First-principles data

Task: estimate the rev-vdW-DF2 result for YScAlN3 (space group No. 156) (+2.4% uniaxial deformation along [1-100], cell otherwise fixed).
Answer: ΔE vs. the undeformed cell 6.880 meV/atom and σ_uniaxial (tensile > 0) 8.058 GPa

Q: What does r²SCAN give for ScYO3 (space group No. 148)?
A: The bulk modulus is 166 GPa.

Task: estimate the r²SCAN result for Ta6O (space group No. 12).
Answer: calculated band gap 0.00 eV

Q: What does BEEF-vdW give for Ca2PbSb2 (space group Immm)?
A: The mean density of states in a window of roughly ±0.2 eV centred on E_F is 0.403 states/eV per atom.

Task: estimate the r²SCAN result for TaAs (space group No. 109).
Answer: lowest zone-center optical phonon frequency (negative if imaginary) 124.2 cm^-1

Q: What does LDA give for Pb2AlTaO6 (space group No. 225)?
A: The E_form is -2.67 eV atom⁻¹.

Task: estimate the GGA-PBEsol result for KBC (space group No. 194).
Answer: average volume per atom 11.3 Å3/atom

Task: estimate the r²SCAN result for Mn2CoGa (space group F-43m) (+2.4% biaxial strain in the (111) plane, other dimensions held).
Answer: average distance from each atom to its closest neighbor 2.541 Å, min. Mn–1NN distance 2.532 Å and maximum distance from Mn to its first-shell neighbors 2.613 Å